WC predicts that Sn2Ge2Te3Se5 (P1) (remark: doubtful: it includes the strain energy of another functional's geometry) has a ΔE_mix vs. P-42c SnGeSe4 and P-42c SnGeTe4 of -16.97 meV/atom.